Task: estimate the rMS-RPBEl result for ordered In0.875Al0.125P0.25Sb0.75 (Pm).
Answer: calculated energy gap between occupied and unoccupied states 0.000 eV

Task: estimate the r2SCAN result for ordered Hf0.5Zr0.5Ir2Zn (I-4m2).
Answer: formation energy per atom -0.71 eV atom⁻¹

Task: estimate the r2SCAN result for a (001)-oriented WIr8 surface (I4/mmm) (d_slab = 5.8 Å).
Answer: vacuum work function 5.28 eV

Q: What does r2SCAN give for Y5Sc3As2P6 (R-3m)?
A: The elastic stiffness coefficient c44 is 73.69 GPa, the formation energy referenced to the R-3m phases of Y5Sc3As8 and Y5Sc3P8 is 2.536 meV/atom, the VRH Poisson's ratio is 0.219, the vL (polycrystal) is 6.334 km s⁻¹, the S-wave velocity of the polycrystalline material is 3.801 km s⁻¹ and the Debye characteristic temperature from elastic data is 447.8 K.

Q: What does PET-OMat-S (machine-learned potential) give for Ti5Ru4Ga (P4/mmm)?
A: The modulus of rigidity (Hill average) is 86.35 GPa, the Hill Young's modulus EH is 223.2 GPa, the elastic stiffness coefficient c11 is 322.6 GPa, the elastic stiffness coefficient c12 is 116.6 GPa, the elastic stiffness coefficient c13 is 124.8 GPa and the elastic stiffness coefficient c33 is 248.1 GPa.

Q: What does PET-OMat-S (machine-learned potential) give for Cu_Zn (site 2 of 2) in Ba2Zn2PAsO (Cm) (1 in every 8 substituted)?
A: The ΔE_sub is 0.68 eV.

Task: estimate the MACE-MPA-0 (machine-learned potential) result for Fe4Ni5 (Immm) (remark: without LO-TO splitting).
Answer: ω_max(Γ) 263 cm^-1

Task: estimate the optB88-vdW result for a (100)-oriented Ir2Pt surface (I4/mmm) (d_slab = 8.2 Å).
Answer: vacuum work function 5.45 eV

Q: What does r²SCAN+D3(BJ) give for a (11-20)-oriented LiNbO2 surface (R3m) (d_slab = 10.1 Å)?
A: The surface energy σ is 2.82 J m-2.

Task: estimate the PBEsol result for a (001)-oriented KSbF6 surface (Fm-3m) (d_slab = 9.0 Å).
Answer: average nearest-neighbor distance ⟨dNN⟩ 1.993 Å, separation of the film's two opposite outermost atomic planes 8.554 Å and minimum atomic pair distance r_min 1.884 Å

Task: estimate the r²SCAN+D3(BJ) result for an ultrathin sheet of ordered Hf0.25Zr0.75S2 (R-3m) (N = 2 layers).
Answer: conduction band minimum below the vacuum level 5.36 eV

Task: estimate the r2SCAN result for the (100) surface of Zr2WSi2 (P4/mbm) (10.0 Å film).
Answer: D(E) averaged from about 0.2 eV below to about 0.2 eV above EF 0.761 states/eV per atom

Q: What does HSE06 give for a (110)-oriented PbO2 surface (C2/m) (d_slab = 8.8 Å)?
A: The conduction band minimum below the vacuum level is 6.43 eV.

Task: estimate the vdW-DF3-opt2 result for a (100)-oriented ZrNi5B2 surface (Immm) (d_slab = 8.4 Å).
Answer: calculated band gap Eg 0.00 eV

Q: What does PET-MAD-S 1.6 (machine-learned potential) give for the (001) surface of ScAu3 (Pmmn) (5.0 Å film)?
A: The surface energy σ is 0.98 J m-2.

Task: estimate the LDA result for neutral v_Sn in PtCuZn3Sn2 (P63/mmc) (42 atoms per supercell).
Answer: D(E) averaged from about 0.4 eV below to about 0.4 eV above EF 0.270 states/eV per atom

Q: What does AM05 give for ordered AgIn0.5Ga0.5Se0.5Te1.5 (P1) (remark: doubtful: the gap is so narrow that the bands may be inverted)?
A: The CBM effective mass is 0.03 m_0.

Task: estimate the HSE06 result for a (010)-oriented La3RuSn surface (P21/m) (d_slab = 10.9 Å).
Answer: calculated band gap Eg 0.00 eV

Task: estimate the r2SCAN result for La2Ni3PdAu3 (Cm).
Answer: density 11.78 g cm⁻³, average nearest-neighbor distance ⟨dNN⟩ 2.726 Å, cell length a 9.124 Å, lattice parameter b 5.288 Å, length of lattice vector c 8.074 Å and lattice parameter β (conventional cell) 123.6 degrees

Task: estimate the r²SCAN-L result for CuO (I4/m).
Answer: D(E) averaged from about 0.4 eV below to about 0.4 eV above EF 0.556 states/eV per atom

Q: What does LDA give for the (11-20) surface of AuAg3In (R3m) (8.9 Å film)?
A: The vacuum work function is 4.35 eV.

Q: What does r²SCAN+SOC give for Ti2IrRhNi2Al2 (P-4m2)?
A: The D(E) averaged from about 0.4 eV below to about 0.4 eV above EF is 0.758 states/eV per atom.

Q: What does PBEsol give for neutral Va_Pt in Hf2VPtN (P4/mmm) (30 atoms per supercell) (remark: doubtful: two programs disagree under PBEsol)?
A: The D(E) averaged from about 0.4 eV below to about 0.4 eV above EF is 0.636 states/eV per atom and the largest local spin magnetic moment μ_spin is 1.000 μ_B.

Task: estimate the PBEsol result for a (100)-oriented Y3Sc2InN6 surface (C2/m) (d_slab = 10.0 Å).
Answer: surface energy σ 2.42 J m-2